First-principles data

[transition-state theory on optB88-vdW//r2SCAN+rVV10] OH-terminated amorphous HfO2 (6.7 OH nm⁻²), reaction O-H* + Hf(NMe2)4 → O-Hf(NMe2)3* + HNMe2 (Hf(NMe2)4 = tetrakis(dimethylamido)hafnium) at a full inhibitor layer of hexamethyldisilazane (bound by SiMe3(NHSiMe3) + H* → SiC3H9* + SiC3H11N; 2.5 per nm²), less one molecule per cell,, 1.19 nm² supercell, gas pressure 10 Pa (remark: not checked against measurements; from a constrained structure, not a true saddle; one patch of a glass that a learned potential made; the top may be a constrained point on the way into the layer; with estimated vibrations): activation energy for reaction out of the adsorbed state from the Arrhenius equation at 250 °C = 0.31 eV, common logarithm of the forward reaction rate coefficient (per second, from the adsorbed state) at 250 °C = 9.1, log10 of the reactive sticking probability at 250 °C = -0.1
[r2SCAN+rVV10] near-interface indium dangling bond (backed by two arsenic atoms and one oxygen atom) in a stack of HfO2 on indium-terminated InAs(001), 0.3 Å into the InAs from interface 1, the upper cation-terminated (001) face of InAs against HfO2, total charge 0, reaction: In• + H2 → In-H + H (remark: one path at one site in one model; the released atom ends up bonded, not free; an end point may not be fully relaxed; not checked against measurements): ΔEIS vs. DB⁰ + H2(g) = 0.07 eV, apparent reaction barrier measured from the isolated neutral dangling bond and gaseous H2 = 1.35 eV, ΔE_rxn (separated reactants → separated products) = 1.98 eV
[HISS] an O vacancy holding one H in amorphous In-Ga-Zn oxide (In:Ga:Zn = 1:1:4), Fermi level at the conduction band minimum, against ½O2 and ½H2 (remark: a learned potential made the glass; not checked against measurements): σ(E_f) over sites, q = +1 = 0.38 eV
[HSE06-D3(BJ)//r2SCAN+rVV10] wurtzite-structure (B4) CoO(0001) with 5.7 bridging OH per nm², standing in for the native oxide of cobalt, reaction O-H* + MoO2Cl2 → O-MoO2Cl* + HCl, in-plane cell area 1.40 nm² (remark: not checked against measurements; other bonds change too): overall reaction energy, separated reactants to separated products = -1.50 eV
[LC-ωPBE-D3(BJ)/SMD//B3LYP-D4 with no outer waters] aqueous conversion of [Sc(C5H7O2)(H2O)5]²⁺ (capped trigonal prismatic, singlet, ligand bound by 2 carbonyl O) to [Sc(C5H7O2)(H2O)4]²⁺ (octahedral, singlet, ligand bound by 2 carbonyl O), balanced by liquid water; ligand, in any protonation state: acetylacetonate (remark: not checked against measurements): standard-state Gibbs free energy change (25 °C) = -9.6 kJ mol⁻¹
[r2SCAN on r2SCAN+rVV10 geometries] vitreous Si4O5N2, reaction Si-O + H2O → Si-OH + H-O of one molecule with one Si-O bond, attack at Si bearing 3 O and 1 N, leaving O attached to 2 Si with a bond angle of 91°, at one 1.67 Å bond selected for a low-energy product (remark: barely checked against measurements; a learned potential made the glass; probably about 0.2 eV too low, to judge by coupled cluster on molecules; the highest of 3 saddles): reaction barrier measured from the free molecule and the empty glass = 0.67 eV, barrier to reaction from the molecule's energetically most favourable state beside the bond = 1.15 eV
[transition-state theory on r2SCAN+rVV10] clean (110) surface of molybdenum, reaction Mo(NMe2)4 → C8H23MoN4* + H* (by C-H scission; Mo(NMe2)4 = tetrakis(dimethylamido)molybdenum) at a full inhibitor layer of (dimethylamino)trimethylsilane (bound by SiMe3(NMe2) → SiC5H14N* + ½ H2; 2.0 per nm²), 1.54 nm² supercell, gas pressure 10 Pa (remark: not checked against measurements; with estimated vibrations): activation energy for reaction out of the adsorbed state from the Arrhenius equation at 250 °C = 1.14 eV, log₁₀ of the Arrhenius prefactor for the surface reaction starting from the adsorbed state, in s⁻¹, at 250 °C = 9.4, common logarithm of the forward reaction rate coefficient (per second, from the adsorbed state) at 250 °C = -1.5, log10(k_rev/s⁻¹) at 250 °C = 7.9, log10 of the reactive sticking probability at 250 °C = -15.3
[HSE06] HfZrO4 (space group Pc), Al on Hf's site next to C on O's site, an ordered alloy, in its lowest form at each charge (remark: the supercell may bias an open shell's anisotropy; not checked against measurements): Fermi level above EV at which the stable charge state changes between +3 and 0, for a hydrostatic volume change of -1.5% = 3.452 eV, Fermi level above EV at which the stable charge state changes between +3 and 0, for a hydrostatic volume change of +1.5% = 3.457 eV, defect level E(+3/0) − Ev, (001) biaxial strain of -2% = 3.377 eV, ε(+3/0) − E_VBM under [100] uniaxial stress at -1% strain = 3.414 eV, ε(+3/0) − E_VBM under [100] uniaxial stress at +1% strain = 3.487 eV